GaAs (F-43m) with Mg on 3.7% of the Ga sites (8.1×10²⁰ cm⁻³), periodic array of neutral dopants, at the undoped r2SCAN lattice, no spin-orbit coupling / r²SCAN (remark: not checked against measurements) / ratio of doped to pristine band group velocity at the Fermi level, with supercell folding corrected for 0.94 / unfolded spectral weight at the Fermi level 93 % / proportion of the band's wavefunction weight on Mg sites at E = E_F 0.8 % / band weight on replaced host atom (undoped, at FS) 1.0 %
GaAs (F-43m) at a substitutional Si doping level of 8.1×10²⁰ cm⁻³ (As-site dopant fraction x = 3.7%), periodically doped with neutral impurities, r2SCAN cell parameters from before doping, excluding SOC / TASK on r2SCAN geometries (remark: not checked against measurements) / ratio of doped to pristine band group velocity at the Fermi level, with supercell folding corrected for 1 / unfolded spectral weight at the Fermi level 92 % / proportion of the band's wavefunction weight on Si sites at E = E_F 5.4 % / band weight on replaced host atom (undoped, at FS) 2.7 %
3C-SiC (F-43m) with Ga on 3.12% of the Si sites (1.5×10²¹ cm⁻³), periodic array of neutral dopants, at the undoped r2SCAN lattice, no spin-orbit coupling / TASK on r2SCAN geometries (remark: not checked against measurements) / ratio of doped to pristine band group velocity at the Fermi level, with supercell folding corrected for 0.96 / unfolded spectral weight at the Fermi level 80 % / proportion of the band's wavefunction weight on Ga sites at E = E_F 5.5 % / band weight on replaced host atom (undoped, at FS) 0.8 %
InP (F-43m) with a substitutional beryllium concentration of 1.2×10²¹ cm⁻³ (6.25% of the indium sublattice), periodically arranged neutral impurities, cell dimensions from r2SCAN+rVV10 for the undoped crystal, no spin-orbit interaction / HSE06 on r2SCAN geometries (remark: not checked against measurements) / ratio of doped to pristine band group velocity at the Fermi level, with supercell folding corrected for 0.97 / unfolded spectral weight at the Fermi level 96 % / proportion of the band's wavefunction weight on Be sites at E = E_F 0.9 % / band weight on replaced host atom (undoped, at FS) 1.6 %